Compound & Space group & Case & Method & Remark & Result \\
\hline
fluorine-on-oxygen substitutional defect in amorphous indium-gallium-zinc oxide (In:Ga:Zn molar ratio of 10:1:1) & - & site average & HISS & a learned potential made the glass; not checked against measurements; the sites that gave a value needn't be typical; some of the neutral vacancies are shallow in r2SCAN, and may ionise in a larger cell & Fermi level, counted upwards from the conduction band minimum, at which the ion takes two electrons and parts into a neutral O vacancy and a distant ion (charge +1) 0.61 eV \\
O adatom on free-standing monolayer h-BN & - & - & HSE06 & the carrier is lower when delocalised; such values missed their lab check & donor level (0/+1) above E_v -1.43 eV; CTL (+1/0) w.r.t. vacuum -7.99 eV \\
activated complex for oxygen diffusion into the (10-11) face of ruthenium & - & weakest-bound O_ads of 3 per cell (4.5 atoms nm⁻²), between its minimum-energy sites on the surface and in the first 2.15 Å below, coadsorbates staying on the surface & rev-vdW-DF2 & - & vibrational wavenumber of O in the frozen host (lower of two modes normal to the path) 534 cm⁻¹; O vib. freq. (fixed host, higher of 2 modes ⊥ to path) 695 cm⁻¹ \\
hexagonal tantalum mononitride & P-62m, No. 189 & V_N–Ar complex & RPBE on rescaled r2SCAN geometries & not checked against measurements; the small cell strains the interstitial, raising its energy & log10 of the vacancy concentration per host atom required to trap 50% of the Ar at 100 °C -26.0; log10 of the vacancy concentration per host atom required to trap 50% of the Ar at 400 °C -14.7; log10 of the vacancy concentration per host atom required to trap 50% of the Ar at 800 °C -9.5 \\
amorphous In-Ga-Zn oxide (In:Ga:Zn = 2:1:1) & - & Ga atom (with a share of the trapped electrons; neighbours O at 1.85, 1.85 and 1.99 Å; nearest metal Ga at 2.41 Å; 1.76 Å from the defect) at an O vacancy with one H 2.2 Å away (charge -1; as H on metal; the missing O was bonded to 1 In and 2 Ga; the metals nearest to the vacant site are Ga at 1.0 Å, Ga at 1.8 Å, In at 2.7 Å, In at 3.0 Å and Zn at 3.4 Å) & HSE06 on r2SCAN geometries & such values missed their lab check; a learned potential made the glass; metals trap two of the electrons, and in HSE06 such forms are almost never as stable as charge +1 & ⁷¹Ga NMR quadrupolar coupling parameter C_Q 26.4 MHz; EFG tensor asymmetry 0.30 \\
amorphous In-Ga-Zn oxide (In:Ga:Zn = 3:2:1) & - & O atom (bonded to 1 Ga and 2 Zn; 3.32 Å from the defect) at an O vacancy holding two H (charge 0; as two H on metals; the missing O was bonded to 2 In and 1 Ga; nearest metals Ga at 2.0 Å, In at 2.0 Å, In at 2.2 Å, Ga at 3.2 Å and Ga at 3.4 Å) & LAK on r2SCAN geometries & such values missed their lab check; a learned potential made the glass & ¹⁷O quadrupolar coupling constant C_Q 4.82 MHz \\
the aqueous conversion of [Sn(C5H7O2)(OH)(H2O)] (distorted seesaw, singlet, ligand bound by 2 carbonyl O) to [Sn(C5H7O2)(OH)] (trigonal pyramidal, singlet, ligand bound by 2 carbonyl O) & - & balanced by liquid water; ligand, in any protonation state: acetylacetonate & LC-ωPBE-D3(BJ)/SMD//B3LYP-D4 with no outer waters & not checked against measurements & change in standard Gibbs free energy at 25 °C -13.1 kJ/mol \\
amorphous In2O3 & - & In atom (bonded to 5 O; to 4 O without the defect; 2.89 Å from the defect) at interstitial H (charge -1; as a hydroxyl; nearest metals In at 2.4 Å, In at 2.6 Å, In at 2.6 Å, In at 2.9 Å and In at 2.9 Å) & r2SCAN & such values missed their lab check, which had only other elements; a learned potential made the glass; it may ionize in a larger cell; metals trap two of the electrons, and in HSE06 such forms are almost never as stable as charge +1; includes a lasting rearrangement of the glass & ¹¹⁵In NQCC (C_Q) -228 MHz; EFG tensor asymmetry 0.55 \\
amorphous oxide with a metal composition of In:Ga:Zn = 2:3:1 & - & Ga atom (bonded to 4 O at 1.84 to 1.91 Å), defect-free, melt-quenched sample 7 & LAK on r2SCAN geometries & such values missed their lab check; a learned potential made the glass; the sign means little, as η is near 1 & ⁷¹Ga NMR quadrupolar coupling parameter C_Q -18.0 MHz \\
amorphous oxide with a metal composition of In:Ga:Zn = 3:1:1 & - & O atom (bonded to 1 In, 1 Ga and 1 Zn; 1.72 Å from the defect) at interstitial H (charge -1; as a hydroxyl; nearest metals Ga at 2.4 Å, In at 2.5 Å, In at 2.6 Å, Ga at 2.9 Å and In at 3.1 Å) & r2SCAN & not checked against measurements; a learned potential made the glass; it may ionize in a larger cell; metals trap two of the electrons, and in HSE06 such forms are almost never as stable as charge +1; includes a lasting rearrangement of the glass; without the cell's charged background, about 0.2 eV higher per unit of positive charge; with the core hole its sign may differ & initial-state contribution to the O 1s binding energy shift from the average over O atoms in the defect-free film 0.06 eV; initial-state oxygen 1s core-electron binding energy minus that of the same atom without the defect 0.32 eV \\
aluminum nitride & - & Ge-Be pair (Ge_Al–Be_Al), lowest-energy configuration for each charge state & r2SCAN & the pair may not be bound; not checked against measurements & minimum principal component of the elastic dipole tensor, charge state -2, Fermi level at the valence band maximum (positive for expansion) 2.7 eV; intermediate principal component of the defect elastic dipole in charge state -2, Fermi energy at the valence-band maximum, positive for a defect that expands the host 9.9 eV; most positive principal value of the elastic dipole tensor for charge state -2, Fermi level pinned at the VBM (positive for an expansive defect) 10.0 eV \\
free-standing Hf₀.₅Zr₀.₅O₂ slab (parent phase: polar orthorhombic Pca21, orientation: (010), cation layers: 4) & - & spontaneous polarization along c, Hf/Zr/Hf/Zr plane sequence, top and bottom surfaces each with 2 H₂O added per 27 Å² & HSE06 on r2SCAN+rVV10 geometries & not checked against measurements; the bare film is only metastable; sensitive to the arrangement of H & IP − IP_bare (each from the bulk valence band edge and averaged over both faces) -0.46 eV \\
an extra Cl atom in amorphous TiSi & - & in one cell, at the highest saddle of the easiest endless path, with nearby atoms Ti 2.27, Ti 2.32, Ti 2.34, Ti 2.51, Si 2.60 Å away, without zero-point energy & PBEsol on rescaled r2SCAN geometries & not checked against measurements; for H in metallic glasses such barriers are mostly above the measured ones; a learned potential made the glass & activation energy for permeation per atom relative to Cl₂ gas 2.28 eV \\
homogeneous gas-phase protolytic reaction between Ga(CH₃)₂(OH) and H₂O producing Ga(CH₃)(OH)₂ and CH₄ & - & - & transition-state theory with Eckart tunneling on PW6B95-D3(BJ)//ωB97X-D3(BJ) & the same calculation in ωB97M-V missed its lab check on rates & decadic logarithm of the reaction rate constant in cm³ per molecule per second at 100 °C in the high-pressure limit -21.5; decadic logarithm of the reaction rate constant in cm³ per molecule per second at 200 °C in the high-pressure limit -19.9; decadic logarithm of the reaction rate constant in cm³ per molecule per second at 300 °C in the high-pressure limit -18.8; decadic logarithm of the reaction rate constant in cm³ per molecule per second at 400 °C in the high-pressure limit -18.0 \\
bare (0001) face of low quartz (SiO₂) terminated by siloxane groups & - & reaction GaMe3 → GaMe2* + Me* (dissociative adsorption), 1.44 nm² surface cell & rev-vdW-DF2//r2SCAN+rVV10 & not checked against measurements & energy change on reactant adsorption (adsorbed minus separated) -0.44 eV \\
gaseous PtF(acac) & - & name: (acetylacetonato)fluoroplatinum & r2SCAN-D4//ωB97X-D3(BJ) & not checked against measurements & vertical ionisation energy (VIE) 8.16 eV; adiabatic ionization potential 8.01 eV; EA_v 1.49 eV; adiabatic electron affinity 1.84 eV; vertical detachment energy of the anion 2.51 eV \\
bare TiN(100) & - & S atom (bonded to O) of intact adsorbed SOCl2, coverage 0.86 per nm² & RPBE ΔSCF on r2SCAN+rVV10 geometries & its lab check passed, but had no case like this; partly dissociated, with a bond stretched by over 18%; at best metastable, as a reacted form is lower & S 2p3/2 core-level binding energy (CLBE, Fermi-level reference, aligned to one measured peak) 162.60 eV \\
adsorbate-free Mo (110) facet & - & C atom (bonded to 3 H and Al) of intact adsorbed AlHMe2, coverage = 0.89/nm2 & r2SCAN ΔSCF on r2SCAN+rVV10 geometries & its lab check passed, but had no case like this; partly dissociated, with a bond stretched by over 18%; at best metastable, as a reacted form is lower & C 1s core-level binding energy (CLBE, Fermi-level reference, aligned to one measured peak) 283.46 eV \\
non-crystalline In-Zn oxide of metal composition In:Zn = 1:2 & - & O atom (bonded to 1 In and 3 Zn; 3.04 Å from the defect) at interstitial H (charge +1; as a hydroxyl; nearest metals Zn at 2.3 Å, Zn at 2.5 Å, Zn at 2.5 Å, In at 2.6 Å and Zn at 2.7 Å) & LAK on r2SCAN geometries & such values missed their lab check; a learned potential made the glass & ¹⁷O quadrupolar coupling constant C_Q -2.48 MHz \\
non-crystalline In-Ga oxide of metal composition In:Ga = 1:2 & - & Ga atom (bonded to 5 O; 3.85 Å from the defect) at an O vacancy (charge 0; the missing O was bonded to 3 In and 1 Ga; nearest metals In at 1.7 Å, Ga at 2.1 Å, In at 2.3 Å, In at 2.4 Å and Ga at 3.0 Å) & LAK on r2SCAN geometries & such values missed their lab check; a learned potential made the glass & ⁷¹Ga NMR quadrupolar coupling parameter C_Q 16.8 MHz \\
wurtzite ZnO & P63mc & Cu on Zn's site next to S on O's site, in its lowest form at each charge & r2SCAN & not checked against measurements & lowest principal value of the force dipole tensor at defect charge q = 0 (positive when it dilates the crystal) 8.7 eV; middle principal value of the elastic dipole tensor P_ij at q = 0 (positive = expands the crystal) 9.6 eV; maximum eigenvalue of the elastic dipole tensor P_ij for q = 0 (positive = expansive) 12.2 eV \\
the reaction RhCl(PF3)2* → Rh(PF3)2* + Cl* on Rh(211) precovered with 5.6 Cl per nm² & - & 1.78 nm² cell & rev-vdW-DF2 & this method missed its lab check on clean surfaces' barriers; a bond is so stretched that an adsorbate may be little more than its pieces; an adsorbed state may be short-lived; it may split as it lands; the saddle has no imaginary mode on a rigid slab & barrier height from the adsorbed reactant to the transition state 0.30 eV \\
zinc-blende SiGe & F-43m & B on Si's site next to a vacancy of Si, an ordered alloy, net spin 0 μB at charge +1 and 1 μB at charge 0 & HISS & the same atoms are lower as another defect; such values missed their lab check & structural relaxation energy of the q = +1 state from the atomic positions of the q = 0 state 0.16 eV; Huang–Rhys factor S for relaxation in charge state +1 from the geometry of charge state 0 15; effective phonon frequency ħΩ for charge state +1 in the +1/0 configuration coordinate diagram 10 meV; structural relaxation energy of the q = 0 state from the atomic positions of the q = +1 state 0.08 eV; Huang–Rhys factor S for relaxation in charge state 0 from the geometry of charge state +1 8.9; effective phonon frequency ħΩ for charge state 0 in the +1/0 configuration coordinate diagram 9 meV \\
hexagonal pentatitanium trisilicide & P6₃/mcm, No. 193 & Zr diffusion via vacancies, Ti-site species + V_Ti pair, chemical-potential range cut off by elemental precipitation or spontaneous vacancies, stability against other compounds not imposed & r2SCAN & this method missed its lab check; a structure wasn't relaxed in its final electronic state; diffusion in real samples may be far faster & activation energy of diffusion with equilibrium vacancies, Ti-rich 5.78 eV; activation energy of diffusion with equilibrium vacancies, Si-rich 4.48 eV \\